Calculated properties

transition-state theory on HSE06-D3(BJ)//r²SCAN+rVV10 run on hydrogen-passivated Si0.5Ge0.5(100)-(2×1) surface with a single H on every dimer atom, reaction Si-H* + BuSH → Si-SBu* + H2 (BuSH = butanethiol), 10 Pa gas pressure, 1.22 nm² cell (remark: not checked against measurements; one random arrangement of the alloy) finished: lg(k_des/s⁻¹) for gaseous product desorption, T = 250 °C = 12.2
transition-state theory on r²SCAN+rVV10 run on amorphous HfO2 with 6.7 OH per nm², reaction C3H9OSi* + H2O → C3H10OSi + OH* at a full inhibitor layer of (dimethylamino)trimethylsilane (bound by SiMe3(NMe2) + H* → SiC3H9* + C2H7N; 2.5 per nm²), 1.19 nm² cell, gas at 10 Pa (remark: this method missed its lab check on layers' densities and losses; one patch of a glass that a learned potential made) finished: lg(k_des/s⁻¹) for gaseous product desorption, T = 250 °C = 11.8, log10 γ (γ = reaction probability per collision) at 250 °C = -4.7
transition-state theory on ωB97M-V//r²SCAN+rVV10 run on methylated a-SiO2 representing SiOCH, with surface densities of 2.8 nm⁻² for Si-CH3 and 1.4 nm⁻² for OH, reaction O-H* + GeH4 → O-GeH3* + H2, 10 Pa gas pressure, 1.45 nm² cell (remark: not checked against measurements; one patch of a glass that a learned potential made; the slab may have a lower form) finished: lg(k_des/s⁻¹) for gaseous product desorption, T = 250 °C = 12.4
transition-state theory on ωB97M-V//r²SCAN+rVV10 run on amorphous Si3N4 with 4.3 NH2 and 4.3 NH per nm², reaction N-H* + HBpin → N-B(pin)* + H2 (HBpin = pinacolborane), 1.16 nm² cell, gas at 10 Pa (remark: not checked against measurements; its edge-sharing tetrahedra may be unusually reactive; one patch of a glass that a learned potential made; the slab has a lower form) finished: lg(k_des/s⁻¹) for gaseous product desorption, T = 250 °C = 12.5
transition-state theory on r²SCAN+rVV10 run on amorphous Al2O3 with 7.2 OH per nm², reaction C3H9OSi* + H* → C3H10OSi at a full inhibitor layer of (dimethylamino)trimethylsilane (bound by SiMe3(NMe2) + H* → SiC3H9* + C2H7N; 2.7 per nm²), 1.11 nm² cell (remark: this method missed its lab check on layers' densities and losses; one patch of a glass that a learned potential made; the slab has a lower form) finished: lg(k_des/s⁻¹) for gaseous product desorption, T = 250 °C = 8.9
transition-state theory on r²SCAN+rVV10 run on amorphous TiO2 with 4.1 OH per nm², carrying the product of O-H* + MoO2Cl2 → O-MoO2Cl* + HCl, reaction MoO2Cl* + H2 → MoHO2* + HCl, 1.46 nm² cell, gas at 10 Pa (remark: not checked against measurements; one patch of a glass that a learned potential made; the precursor's own reaction is doubtful) finished: lg(k_des/s⁻¹) for gaseous product desorption, T = 250 °C = 11.5, log10 γ (γ = reaction probability per collision) at 250 °C = -15.0
transition-state theory on optB88-vdW//r²SCAN+rVV10 run on Cu2O(100) with 5.6 bridging OH/nm² (model of native copper oxide), reaction [C2H3O2]* + Ru(tmm)(CO)3 → [C2H3O2]Ru(tmm)(CO)2* + CO (Ru(tmm)(CO)3 = tricarbonyl(trimethylenemethane)ruthenium) at a full inhibitor layer of acetic acid (bound by AcOH + OH* → C2H3O2* + H2O; 5.6 per nm²), 10 Pa gas pressure, 1.43 nm² cell (remark: not checked against measurements; the separated products may be too high; with estimated vibrations) finished: lg(k_des/s⁻¹) for gaseous product desorption, T = 250 °C = 12.5